cesium potassium uranium bromide (CsKUBr6) (space group F-43m) was studied in r2SCAN, where its cell volume per atom equals 37.6 Å3/atom.